one Sc atom on free-standing monolayer h-BN with a Stone-Wales defect, where it lands from above, in a periodic sheet of 72 atoms | r2SCAN+rVV10 | highest occupied molecular orbital (HOMO) energy with respect to the vacuum on the atom's side of the sheet -3.89 eV | LUMO energy relative to the vacuum level on the atom's side -2.65 eV
Ge(110), with one H on each top Ge atom, after adsorbing 8.8 O per nm², 1.36 nm² cell | r2SCAN+rVV10 (remark: this method missed its lab check on level shifts) | shift of the vacuum level from the unmodified surface, relative to the potential deep in the slab 1.46 eV
amorphous Ga2O3, Ga atom (bonded to 4 O; 2.25 Å from the defect) at interstitial H (charge -1; as a hydroxyl; nearest metals Ga at 2.3 Å, Ga at 2.5 Å, Ga at 2.7 Å, Ga at 2.8 Å and Ga at 3.0 Å) | DFT (r2SCAN) (remark: not checked against measurements; a learned potential made the glass; metals trap two of the electrons; includes a lasting rearrangement of the glass; without the cell's charged background, about 0.2 eV higher per unit of positive charge; with the core hole its sign may differ) | initial-state Ga 1s binding energy relative to the average for gallium in the defect-free film 0.18 eV | Ga 1s binding energy shift in the initial-state approximation, relative to the same atom without the defect 0.22 eV
the gas-phase ion-pair formation e⁻ + SnCl2(NHMe2) → SnCl2⁻ + HNMe2⁺ + e⁻ | CCSD(T)//ωB97X-D3(BJ) (remark: not checked against measurements) | reaction threshold energy from thermochemistry at 0 K 7.92 eV
3C-CSi (space group F-43m), Fe_Si, charge +2, 2 unpaired electrons, no free-carrier scattering, 1e20 defects/cm³, 300 K, relaxation-time approximation | PBEsol (partly with r2SCAN force constants) + T-matrix and Boltzmann transport (remark: the same calculation in r2SCAN missed its lab check on dopants that give free carriers; the defect's scattering is probably a little low; leaves out scattering by the defect's spin or reorientation; may not be converged in the phonon mesh; from a small supercell, whose images affect the defect strongly) | ν at 50% cumulative κ_L 3.2 THz | MFP below which phonons contribute 50% of the lattice thermal conductivity 910 nm
amorphous In-Ga-Zn oxide (In:Ga:Zn = 1:4:1), O atom (bonded to 3 Ga at 1.84 to 1.96 Å), defect-free, quenched sample 5 | LAK on r2SCAN geometries (remark: such values missed their lab check; a learned potential made the glass) | ¹⁷O NMR quadrupolar coupling parameter C_Q 4.48 MHz
adlayer of Al(CH3) on the Al-terminated (110) surface of D0₂₃-type ZrAl3, 1.47 nm² cell | RPBE//rev-vdW-DF2 (remark: not checked against measurements) | E_form per adsorbate (mean, 0.7 nm⁻², reference states Al(s), CH4(g), H2(g)) 0.35 eV | E_form per adsorbate (mean, 4.1 nm⁻², reference states Al(s), CH4(g), H2(g)) 0.38 eV | E_form per adsorbate (mean, 5.4 nm⁻², reference states Al(s), CH4(g), H2(g)) 0.38 eV | E_form per adsorbate (mean, 8.2 nm⁻², reference states Al(s), CH4(g), H2(g)) 0.61 eV | E_form per adsorbate (mean, 9.5 nm⁻², reference states Al(s), CH4(g), H2(g)) 0.81 eV | E_form per adsorbate (mean, 10.2 nm⁻², reference states Al(s), CH4(g), H2(g)) 0.91 eV
cobalt silicide (CoSi2) (space group Fm-3m), free-standing 1.13 nm thick (110) film, 6 atomic layers, with 5 N atoms/nm² adsorbed in an ordered layer on the top face | PBEsol on rescaled r2SCAN geometries (remark: not checked against measurements) | E_ads per N atom (vs. ½ N2, negative = exothermic, ZPE excluded) 0.02 eV
surface site with coordination number 5 on α-AlF3(01-12), ligand transfer F* + SiCl3(CH3) → Cl* + SiFCl2(CH3), which hands Cl to a top Al atom (originally bonded to 5 F), 1.92 nm² cell | transition-state theory on HSE06-D3(BJ)//r2SCAN+rVV10 (remark: r2SCAN+rVV10 missed its lab check on barriers; the products lie above the transition state) | lg(r/s⁻¹) per free surface site at 250 °C, starting from the gas at a pressure of 1 Torr 3.8 | lg(r/s⁻¹) per free surface site at 350 °C, starting from the gas at a pressure of 1 Torr 3.2 | log10 of the rate coefficient in s⁻¹ for crossing the activation barrier from the adsorbed state, 150 °C 8.0 | log10 of the rate coefficient in s⁻¹ for crossing the activation barrier from the adsorbed state, 250 °C 8.7 | log10 of the rate coefficient in s⁻¹ for crossing the activation barrier from the adsorbed state, 350 °C 9.3
Th diffusion along the coincidence interface of Ir(111) with two sheets of graphene, matched at 13:16 surface cells, rotated by 13.9°, graphene strained by -0.5% and -0.5% | rev-vdW-DF2 (remark: the same calculation in r2SCAN missed its lab check; an idealized interface) | Th–V pair migration energy along [-101] (Ir sites) 2.17 eV | Th–V pair migration energy along [1-21] (Ir sites) 2.17 eV | diffusion barrier of the Th interstitial or interstitialcy along [-101] 2.59 eV | diffusion barrier of the Th interstitial or interstitialcy along [1-21] 2.59 eV
wurtzite AlN, Au_Al, charge 0, spin 1, about C1 symmetry, nucleus: Al with 4 N at 1.87 to 1.89 Å, 3.22 Å from the atom with the most spin | r2SCAN on HSE06 geometries (remark: the isotropic part lacks core polarization) | isotropic ²⁷Al HFCC -7.31 MHz | b(²⁷Al) = (A_∥ − A_iso)/2 0.29 MHz
CN4Si2 (space group Aea2), Re_Si | DD-RSH-CAM | ZPL (e⁻ capture at q = +1) 4.32 eV | d_FC (electron capture, initial charge state +1) 0.70 eV | average phonon energy for electron capture in charge state +1 136 meV | classical nonradiative multiphonon (NMP) barrier for electron capture in charge state +1 4.69 eV | E_em (radiative e⁻ capture, initial charge +1) 3.62 eV | free-to-bound emission linewidth at 300 K (electron capture in charge state +1) 0.73 eV
amorphous Al2O3 with 7.2 OH groups/nm², C atom (bonded to 2 H, N and C; one of 4 alike) of intact adsorbed Zr(NEtMe)4, coverage 0.45 per nm² | r2SCAN on r2SCAN+rVV10 geometries (remark: one small patch, and a learned potential made the glass; the surface is metastable, as it has a lower form; at best metastable, as a reacted form is lower; a bond of the surface opens) | Bader atomic charge q(C) in the electronic ground state 0.33 e | Q_Bader of C (final state, incl. core-hole charge) -0.75 e | Bader electrons gained by the adsorbate upon core-hole creation (overestimates the charge transfer) 0.10 | CLS_max − CLS_min for C 1s over like atoms (initial state) 0.34 eV
otherwise H-covered Si(001)-2×1, reaction PHC(CH3)3* → PH2* + CH2C(CH3)2(g) (β-hydride elimination; the group's β H atom goes to the P atom that bore the alkyl) at the two atoms of one dimer (Si-PHC(CH3)3 and Si-H), 2.36 nm² cell | rev-vdW-DF2//r2SCAN+rVV10 (remark: not checked against measurements; a lower path may exist; a structure isn't fully relaxed) | activation energy barrier (E_a) 2.30 eV | backward barrier from the adsorbed products 1.50 eV
one Mn adatom at the triangular-microfaceted B step of the Rh(111) surface | transition-state theory on PBEsol (remark: the same calculation in r2SCAN+rVV10 missed its lab check on barriers) | per-path rate constant for adatom hopping on the terrace at 25 °C 9.6e+09 s⁻¹ | per-path rate constant for adatom hopping on the terrace at 100 °C 2.8e+10 s⁻¹ | per-path rate constant for adatom hopping on the terrace at 250 °C 9.8e+10 s⁻¹
ScF3 (bulk) (space group Pm-3m), etch reaction ScF3(s) + 2 THF(g) → ScF3(THF)2(g) | ωB97M-V//r2SCAN+rVV10 (remark: only r2SCAN+rVV10 has a lab check's verdict) | overall reaction energy per removed atom 1.26 eV